Within optB88-vdW//r²SCAN+rVV10, the reaction RuO4 → RuO3* + O* at a full inhibitor layer of 2,2,6,6-tetramethyl-3,5-heptanedione (enol) (bound by Hthd → C11H19O2* + ½ H2; 1.9 per nm²) on Ru(0001) (clean surface) (1.57 nm² cell) (remark: not checked against measurements; other bonds change too; the inhibitors move aside, over an unknown barrier) is found to have an E(adsorbed products) − E(separated reactants) of -5.03 eV. Within optB88-vdW//rev-vdW-DF2, the reaction MoHF4* + H* → MoF4* + H2* on Mo(110) (remark: this method puts whole depositions too far uphill) is found to have a ΔrE for separately adsorbed species of 0.44 eV.